1. zinc-blende gallium arsenide, Sn replacing As, charge 0, spin 1/2, about C1 symmetry, nucleus: As with 4 Ga at 2.44 to 2.46 Å, 4.06 Å from the atom with the most spin: DD-PBE0 on HSE06 geometries (remark: probably depends on the cell's size; sensitive to the k-mesh) C_Q(⁷⁵As) 12.8 MHz, N↑ − N↓ in the atom's Voronoi cell 0.042 electrons
2. wurtzite GaN (P63mc), As on N's site next to Li on Ga's site, charge -1, spin 1/2, about C3v symmetry, nucleus: As with 3 Ga at 2.30 Å and 1 Li at 2.39 Å, part of the defect and with the most spin: HSE06 C_Q(⁷⁵As) 191 MHz, EFG asymmetry parameter η 0.00, N↑ − N↓ in the atom's Voronoi cell 0.472 electrons, integrated s spin density inside the atomic PAW sphere 0.033 electrons, p contribution to the site's PAW-sphere spin magnetisation 0.273 electrons, d-orbital spin population in the atom's PAW sphere -0.001 electrons